When tetragonal FeNi(100) surface in #129 (3.7 Å thick) is calculated with r2SCAN, the workfunction is 3.95 eV. When the (10-10) surface of MoNiAs in P-62m (20.6 Å film) is calculated with N12, the density of states within about 0.2 eV of the Fermi energy is 0.795 states/eV per atom. When tetragonal Al2Fe5Ga in #139 is calculated with PBEsol, the density of states within about 0.4 eV of the Fermi energy is 1.018 states/eV per atom, the spin polarization near the Fermi level is -29.25 % and the largest atomic spin magnetic moment is 2.207 μB. When monoclinic Co3NiSe8 in #12 is calculated with PET-OMat-S (machine-learned potential) (remark: doubtful: it includes the strain energy of another functional's geometry), the enthalpy of formation is -0.28 eV per atom. When monoclinic copper(II) hexafluorozirconate(001) surface in #12 (12.4 Å thick) is calculated with PBEsol, the specific surface energy is 0.16 J m-2. We ran PBEsol on rhombohedral ordered Hf0.75Ti0.25S2 in #166 and found that its G_VRH is 31.00 GPa, its Young's modulus (Voigt–Reuss–Hill average) is 76.10 GPa, its highest phonon frequency at q = 0 for the cell used in the calculation is 336.0 1/cm, its mixing energy relative to TiS2 and HfS2 in the Fd-3m structure is 9.657 meV atom⁻¹, its Poisson's ratio (Voigt–Reuss–Hill average) is 0.228 and its speed of sound (longitudinal, polycrystalline) is 4.014 km/s. When triclinic Sb6Se5Sn3Te7 in #1 is calculated with r2SCAN0, the calculated Eg is 1.22 eV. When the neutral Sb vacancy (4-fold site) in trigonal Ca3Ni2Sb4Zn2 in #164 (pure-element reservoirs, 33-atom supercell) is calculated with HSE06 (remark: doubtful: it includes the strain energy of another functional's geometry), the formation energy E_f is 1.44 eV. When a Ba-for-K substitution in tetragonal Cl2FFeK in #123 (1/6 substitution) is calculated with HSE12 (remark: doubtful), the calculated max. energy gap near EF is 2.680 eV. We ran MACE-MPA-0 (machine-learned potential) on a neutral C vacancy in TiFe3C in Pm-3m (35-atom cell, from the pure elements) and found that its formation energy E_f is 0.30 eV. When MgIn2SiO6 in I4/m is calculated with r2SCAN, the density is 6.264 g/cm3, the mean nearest-neighbour distance is 1.874 Å, the a-axis lattice constant is 5.276 Å, the lattice parameter c is 7.199 Å and the average distance d_avg from In to the 12 nearest atoms is 2.631 Å. When the (10-10) surface of ZrNi2Sn in P63/mmc (11.0 Å film) is calculated with HSEsol, the workfunction is 3.65 eV. When orthorhombic Ba6InMg2 in #69 is calculated with PBEsol, the density of states within about 0.4 eV of the Fermi energy is 1.082 states/eV per atom. When Ti4N3 in R-3m is calculated with OFR2 (remark: doubtful: it includes the strain energy of another functional's geometry), the enthalpy of formation is -1.79 eV per atom. When a neutral H interstitial in Cr3As in Pm-3n (32-atom cell, from the pure elements) is calculated with SevenNet-l3i5 (machine-learned potential), the formation energy E_f is 1.08 eV. We ran PBEsol+D3 on a 2D form of orthorhombic AlGaS3 in #36 (2 layers thick) and found that its electron affinity χ is 3.82 eV. When orthorhombic AuLa2Ni2 in #65 is calculated with PET-OMat-S (machine-learned potential), the bulk modulus is 71 GPa. We ran PBEsol on orthorhombic CsFH2Na2(010) surface in #71 (6.9 Å thick) and found that its specific surface energy is 0.23 J m-2. When orthorhombic Cd5S4Te2Zn in #25 is calculated with PBEsol, the electron band mass is 0.08 m_0. When tetragonal cerium fluorosulfide(001) surface in #129 (13.8 Å thick) is calculated with PBEsol+SOC, the workfunction is 4.52 eV. When rhombohedral MgPbSe2(11-20) surface in #160 (8.0 Å thick) is calculated with sX-LDA, the IP is 5.24 eV. When hexagonal Al2NiPtTi2 in #187 is calculated with r2SCAN+rVV10, the enthalpy of formation is -0.72 eV per atom. We ran r2SCAN+SOC on orthorhombic dicopper tin trisulfide(010) surface in #44 (17.1 Å thick) (remark: doubtful: the gap is so narrow that the bands may be crossed or inverted) and found that its calculated Eg is 0.03 eV. We ran HSE06 on the (11-20) surface of Hg2ZnSe3 in P3m1 (10.5 Å film) and found that its IP is 5.92 eV. When monoclinic Ag2Al(010) surface in #8 (8.7 Å thick) is calculated with HISS, the workfunction is 4.21 eV. When the (010) surface of Ag2TlAsS4 in I222 (10.2 Å film) is calculated with HSE06, the IP is 5.95 eV. We ran r2SCAN+SOC on orthorhombic CuIrZr(100) surface in #63 (8.4 Å thick) and found that its workfunction is 4.35 eV. We ran PBEsol on triclinic Cr5Re in #2 and found that its Debye temperature derived from elastic moduli is 532.9 K. We ran r2SCAN+D3(BJ)-ATM on an As-for-Te substitution (next to 4 Hg) in tetragonal ordered Cd0.5Hg0.5Se0.5Te0.5 in #115 (1/8 substitution) and found that its substitutional energy is 1.03 eV. When monoclinic Au3BiInSb(010) surface in #11 (4.1 Å thick) is calculated with PBEsol, the workfunction is 4.35 eV. We ran vdW-DF2 on the (001) surface of LaTaO4 in I41/a (11.5 Å film) and found that its specific surface energy is 0.87 J m-2. When orthorhombic ytterbium dibromide(110) surface in #58 (9.3 Å thick) is calculated with r2SCAN, the specific surface energy is 0.24 J m-2.